Calculated properties

Calculations on the reaction MoCp2H2 → C10H11Mo* + H* (by C-H scission; MoCp2H2 = bis(cyclopentadienyl)dihydridomolybdenum) on bare Ru(0001) (1.01 nm² cell) with rev-vdW-DF2//r2SCAN+rVV10 (remark: r2SCAN+rVV10 missed its lab check on barriers; crowded by its periodic images; the adsorbed molecule has a nearly broken bond) yield an activation barrier (from the adsorbed state) of 0.86 eV.
With optB88-vdW//r2SCAN+rVV10, we obtain for the reaction aniline → C6H6N* + H* (by C-H scission) on clean C54-TiSi2(001) surface (1.57 nm² of surface per supercell) (remark: r2SCAN+rVV10 missed its lab check on barriers; includes a rearrangement of the surface; the slab has a lower form) an activation barrier (from the adsorbed state) of 1.42 eV.
With HSE06-D3(BJ)//r2SCAN+rVV10, we obtain for the reaction SiH3* + H* → SiH2* + H2(g) (elimination from an adsorbed fragment; the group's H leaves with the other site's H, and its Si atom bonds to that site) at neighbouring atoms of two dimers in one row (Si-SiH3 and Si-H) on H/Si(001)-(2×1), H-covered everywhere but the reaction site (slab model with a 2.36 nm² lateral cell) (remark: not checked against measurements) an activation barrier of 3.14 eV and a reverse barrier (from the adsorbed products) of 1.92 eV.
Calculations on the reaction aniline → NHPh* + H* (by N-H scission, opening one of the surface's Si-O bonds) on low-cristobalite SiO2(101) carrying 4.9 surface-bound Cl per nm² (1.63 nm² of surface per supercell) with r2SCAN+rVV10 (remark: this method missed its lab check on barriers) yield an activation barrier (from the adsorbed state) of 1.74 eV and a transition-state energy (relative to the separated reactants) of 1.32 eV.
With HSE06-D3(BJ)//r2SCAN+rVV10 with a ωB97M-V cluster correction, we obtain for the reaction GeH3* + H* → GeH2* + H2(g) (elimination from an adsorbed fragment; the group's H leaves with the other site's H) at the two atoms of one dimer (Ge-GeH3 and Ge-H) on H/Si(001)-(2×1), H-covered everywhere but the reaction site (slab model with a 2.36 nm² lateral cell) (remark: not checked against measurements; may be too high, as the path was followed without spin) an activation barrier of 2.41 eV.
Calculations on the reaction In-O + H2O → In-OH + H-O of one molecule with one In-O bond in glassy InGaZnO4 (at one 2.27 Å bond picked as typical, with the attacked In bonded to 6 O, and the leaving O to 2 Ga, 1 Zn and 1 In at angles of 95°, 96° and 96° to the bond) with r2SCAN+rVV10 (remark: barely checked against measurements; a learned potential made the glass; other bonds change too; probably about 0.2 eV too low, to judge by coupled cluster on molecules; the search is unsure in glasses with a metal; includes the molecule's move from another atom, where it may react more easily; the attacked bond doesn't fully break; a higher saddle may lie on the way) yield an activation barrier (from the molecule's lowest state beside the bond) of 0.99 eV.
Calculations on the reaction H* + H* → H2(g) (recombinative desorption) at neighbouring atoms of two dimers in one row (Ge-H and Ge-H) on otherwise clean Ge(001)-2x1, the first atom's dimer partner being one Sb atom (slab model with a 2.56 nm² lateral cell) with r2SCAN+rVV10 (remark: this method missed its lab check on barriers) yield an activation barrier of 1.64 eV and a reverse barrier (from the adsorbed products) of 0.38 eV.
Calculations on the reaction O-H* + MoCl5 → O-MoCl4* + HCl on amorphous TiO2 film surface with an areal OH density of 4.1/nm² (1.46 nm² of surface per supercell) with optB88-vdW//r2SCAN+rVV10 (remark: r2SCAN+rVV10 missed its lab check on barriers; includes a surface proton's move; one patch of a glass that a learned potential made) yield an activation barrier (from the adsorbed state) of 0.49 eV.